HSE run on BaCa2Mg, (110) film, about 12 Å thick (on the ordered crystal's own axes), with Li for the outermost Ca (remark: doubtful) finished: DOS near EF (about ±0.2 eV) = 0.689 states/eV per atom
r2SCAN+D3(BJ) run on tetragonal Zn3Al(110) surface [P4/mmm, tetragonal], 11.8 Å film finished: DOS near EF (about ±0.2 eV) = 0.314 states/eV per atom
GGA-PBEsol run on Mn3Co [P4/mmm], (110) surface, 5.9 Å film (remark: doubtful) finished: DOS near EF (about ±0.2 eV) = 0.878 states/eV per atom, electron spin polarization in an energy window around EF = 3.53 %, maximum local spin moment = 3.018 μ_B
r2SCAN+rVV10+SOC run on cubic Hf2Rh6C(111) surface [Fm-3m, cubic], 18.3 Å film finished: DOS near EF (about ±0.2 eV) = 0.811 states/eV per atom
r²SCAN run on tetragonal FePdP [P4/nmm, tetragonal] finished: DOS near EF (about ±0.2 eV) = 0.828 states/eV per atom
rVV10 run on monoclinic HfZrS2Te2 [Cm, monoclinic], isolated sheet, 2 layers finished: DOS near EF (about ±0.2 eV) = 0.142 states/eV per atom
r²SCAN run on Ta10Nb [C2/m], (001) surface, 14.2 Å film finished: DOS near EF (about ±0.2 eV) = 1.129 states/eV per atom
r2SCAN+SOC run on CaY2Ag6 [P6/mmm] finished: DOS near EF (about ±0.2 eV) = 0.585 states/eV per atom
optB88-vdW run on trigonal BaSrAg2Zn2(11-20) surface [P-3m1, trigonal], 4.6 Å film (remark: doubtful) finished: DOS near EF (about ±0.2 eV) = 0.496 states/eV per atom
r²SCAN run on AgSnMnTe3 [P21/m], (100) surface, 15.1 Å film finished: DOS near EF (about ±0.2 eV) = 0.294 states/eV per atom, electron spin polarization in an energy window around EF = 84.54 %, maximum local spin moment = 4.071 μ_B
r²SCAN run on tetragonal La5In3(101) surface [I4/mcm, tetragonal], 8.3 Å film finished: DOS near EF (about ±0.2 eV) = 1.061 states/eV per atom
r²SCAN run on MgZn2 [C2/c], (001) surface, 12.1 Å film finished: DOS near EF (about ±0.2 eV) = 0.253 states/eV per atom
GGA-PBEsol run on Ag2CrO2, (10-10)-oriented film, about 10 Å thick, with Cu for the outermost Ag finished: DOS near EF (about ±0.2 eV) = 0.350 states/eV per atom, electron spin polarization in an energy window around EF = 69.94 %, maximum local spin moment = 2.361 μ_B
r²SCAN run on TaNi2P2, (11-20)-oriented film, about 15 Å thick (on the ordered crystal's own axes) finished: DOS near EF (about ±0.2 eV) = 0.522 states/eV per atom
HSE run on orthorhombic Pd2NiTe2(010) surface [Ibam, orthorhombic], 11.3 Å film finished: DOS near EF (about ±0.2 eV) = 0.382 states/eV per atom
GGA-PBEsol run on SnSi3C [Imm2] finished: DOS near EF (about ±0.2 eV) = 0.139 states/eV per atom, Hill shear modulus = 53.87 GPa, Young's modulus (Voigt–Reuss–Hill average) = 137.8 GPa, Poisson's ratio (Hill) = 0.279, Vickers hardness (empirical model) = 8.134 GPa, longitudinal wave velocity of the polycrystalline aggregate = 6.687 km s⁻¹
r²SCAN run on BaRh2GeP, (100)-oriented film, about 8 Å thick, with Co for the outermost Rh finished: DOS near EF (about ±0.2 eV) = 0.396 states/eV per atom
HSE run on orthorhombic WCrO4(010) surface [Cmmm, orthorhombic], 13.4 Å film (remark: not the ground state) finished: DOS near EF (about ±0.2 eV) = 0.130 states/eV per atom, maximum local spin moment = 2.670 μ_B
GGA-PBEsol run on tetragonal Hf2RuSi2 [P4/mbm, tetragonal] finished: DOS near EF (about ±0.2 eV) = 0.344 states/eV per atom, Hill shear modulus = 96.32 GPa, Young's modulus (Voigt–Reuss–Hill average) = 247.3 GPa, elastic constant C11 = 286.0 GPa, elastic constant C12 = 190.9 GPa, elastic constant C13 = 123.7 GPa
GGA-PBEsol run on hexagonal Ca3CuIn3Si2(10-10) surface [P-62m, hexagonal], 6.2 Å film finished: DOS near EF (about ±0.2 eV) = 0.867 states/eV per atom
TASK run on L12 ZrAl3 [Pm-3m], (111) surface, 11.8 Å film finished: DOS near EF (about ±0.2 eV) = 0.238 states/eV per atom
GGA-PBEsol run on Co4NiCu2 [R3m] finished: DOS near EF (about ±0.2 eV) = 0.921 states/eV per atom, electron spin polarization in an energy window around EF = -63.37 %, maximum local spin moment = 1.685 μ_B
r2SCAN+rVV10 run on tetragonal Fe4Rh5Cu(101) surface [P4/mmm, tetragonal], 8.8 Å film finished: DOS near EF (about ±0.2 eV) = 0.490 states/eV per atom, electron spin polarization in an energy window around EF = -51.01 %, maximum local spin moment = 3.524 μ_B
LDA run on orthorhombic ScCuB(100) surface [Cmcm, orthorhombic], 3.4 Å film finished: DOS near EF (about ±0.2 eV) = 1.061 states/eV per atom